Computed values

atomic O adsorbed on Si/Ti-terminated C54-TiSi2(131) (axes a < b < c) was studied in r²SCAN+rVV10//rev-vdW-DF2 (remark: the same calculation in rev-vdW-DF2 missed its lab check), where its formation energy w.r.t. H2O(g) + H2(g) equals -1.99 eV.
Within r²SCAN, a Si dangling bond (backed by three C) near the interface of Al2O3 on 4H-SiC(0001) (0.9 Å into the 4H-SiC from interface 1, the Si face, (0001), of 4H-SiC against Al2O3, total charge 0, reaction: Si-H → bare Si + H on a nearby anion) (remark: one path at one site in one model; the same calculation in HSE06 missed its lab check) is found to have a forward energy barrier of 2.40 eV, a reverse barrier of 0.06 eV and an energy change of the reaction (products minus reactants) of 2.34 eV.
Within r²SCAN + one-dimensional multiphonon theory with HSE06 coupling, a germanium vacancy in rutile GeO2 (total magnetic moment 2 μB for q = 0 and 1 μB for q = -1) (remark: the same atoms are lower as another defect; the spin is unsure; from an extrapolated curve; other routes probably dominate; such values missed their lab check badly, and real capture can be far faster) is found to have a direct multiphonon hole capture cross-section at 300 K, charge state -1 of 4.7e-19 cm².
One impact of a neutral 25 eV F atom on fluorine-terminated silicon (100) in the 2×1 reconstruction (one F at each end of every dimer) (polar angle 0°, aim 0.1 Å from highest Si, trajectory clearing F at 1.5 Å above the top by 0.59 Å and Si at the top by 0.10 Å, T_slab = 0 K, depth origin at the host's highest atom, positive downward) was studied in r²SCAN molecular dynamics (remark: one trajectory, not a mean), where its lattice kinetic energy of the slab at time 24.9 fs equals 14.75 eV, its lattice kinetic energy of the slab at time 30.9 fs equals 14.07 eV, its lattice kinetic energy of the slab at time 85 fs equals 13.24 eV, its lattice kinetic energy of the slab at time 160 fs equals 6.10 eV, its lattice kinetic energy of the slab at time 329.3 fs equals 10.00 eV and its lattice kinetic energy of the slab at time 445.1 fs equals 8.23 eV.